DFT results

Formula & Case & Functional & Remark & Result \\
\hline
polar orthorhombic (Pca21) ZrO2 with Ge on 6.25% of the cation sites and Sn on 6.25% of the cation sites & stress-free, one quasi-random Zr28Ge2Sn2O64 cell & HSE06 & not checked against measurements; the polar phase is strongly distorted & calculated band gap (counting any defect levels) 5.6 eV \\
antipolar orthorhombic (Pbca) ZrO2 with Sn on 6.25% of the cation sites & clamped to the polar phase's (001) plane at 0% biaxial strain, in its own lowest orientation, one quasi-random Zr30Sn2O64 cell & LDA & not checked against measurements & calculated band gap (counting any defect levels) 3.6 eV \\
antipolar Pbca-ZrO2 with 6.25% of the host cations replaced by erbium and 1.56% of the oxygen sites left vacant to compensate & clamped to the polar phase's (001) plane at +2% biaxial strain, in its own lowest orientation, one quasi-random Zr30Er2O63 cell & r2SCAN+rVV10 & not checked against measurements; 4f levels left out & calculated band gap (counting any defect levels) 3.9 eV \\
cation–anion codoped Pca2₁ Hf0.5Zr0.5O2 (Sc on 3.12% of cation sites, F on 1.56% of anion sites) & stress-free, one quasi-random Zr16Hf15ScO63F cell, uniform polarization reversal with oxygen crossing the cation planes, through Pbcm & HSE06 on r2SCAN+rVV10 geometries & - & calculated band gap (at the transition state) 5.7 eV \\
nonpolar orthorhombic Pbcn Hf0.5Zr0.5O2 co-doped with 6.25% Sc on the cation sublattice and 3.12% Cl on the anion sublattice & stress-free, one quasi-random Hf15Zr15Sc2O62Cl2 cell & HSE06 on r2SCAN+rVV10 geometries & not checked against measurements & calculated band gap (counting any defect levels) 6.0 eV \\
Pca2₁ HfO2 with 12.5% Al on cation sites, compensated by vacancies on 3.12% of O sites & clamped to the polar phase's (001) plane at +2% biaxial strain, in its own lowest orientation, one quasi-random Hf28Al4O62 cell & HSE06 on r2SCAN+rVV10 geometries & not checked against measurements; the best-oriented polar phase is strongly distorted & calculated band gap (counting any defect levels) 5.5 eV \\
polar orthorhombic (Pca21) Hf0.5Zr0.5O2 with Y on 12.5% of the cation sites and compensating vacancies on 3.12% of the O sites & clamped to the polar phase's (111) plane at +2% biaxial strain, in its own lowest orientation, one quasi-random Hf14Zr14Y4O62 cell & r²SCAN & not checked against measurements; the best-oriented polar phase is strongly distorted & calculated band gap (counting any defect levels) 4.2 eV \\
polar orthorhombic ZrO2 with Ce substituting for 6.25% of the cations & (001) film at +3% biaxial strain, one quasi-random Zr30Ce2O64 cell, uniform polarization reversal with oxygen crossing the cation planes, through Pbcm & HSE06 on r2SCAN+rVV10 geometries & - & calculated band gap (at the transition state) 3.3 eV \\